Computed values

IrAlO4 (Cmmm) by GGA-PBEsol → V/N 9.9 Å³ per atom
RhCo2 (Fd-3m) by HSE06 → calculated electronic band gap 0.00 eV
Cd3Mg3Se2Te4 (Cm) by HSE12s → calculated electronic band gap 2.27 eV
Zn7Al3 (C2/m) by r²SCAN → average first-shell bond length around the Zn site 2.841 Å
Y6N5F (C2/m), +2% biaxial strain in the (001) plane by r²SCAN → calculated electronic band gap 0.00 eV
Zn2Cd2S2TeSe (P4/mmm) by HSE06 → V/N 21.4 Å³ per atom
CuAgAl2S3Te (Cm) by HSE06 → relative energy vs. the P1 ordering with 67% heteroatomic pairs 20.31 meV atom⁻¹
C4H6Cl10Si4 (P-1), pressure: 2 GPa by r²SCAN+rVV10 → calculated direct band gap 5.720 eV